Simulation summary

rutile-structured TiO2 with V-for-Ti and N-for-O substitutions (1 and 1, respectively, per 8-f.u. supercell), lowest-energy config. found, zero-stress cell, s.g. Cm, ideal-rutile axes a ≤ b, monodomain, const. strain, 0 K by DFT-PBEsol (remark: the same calculation in r2SCAN+rVV10 missed its lab check; the cell is polar, so this may be a frozen ferroelectric's response; undoped rutile TiO2 comes out much too soft) → static relative permittivity ε_r (lowest principal value) 115, intermediate principal value of the static permittivity tensor 117, largest principal static dielectric constant 260